Simulation summary

Q: What does r2SCAN+rVV10 give for La-doped 180° (010) domain wall (La on the Hf site) in the polar orthorhombic Pca2_1 phase of Hf0.5Zr0.5O2 (tetragonal pattern kept, polar layers in register, cations ordered in planes alternating along c, -1% biaxial strain across the polar axis, charge -1, defect at (0, 0, 0) of the non-polar parent cell, one defect per 53 Å² of wall, wall moving with O staying in its cation tetrahedron) (remark: not checked against measurements)?
A: The barrier for the same area of wall without the defect is 0.097 eV.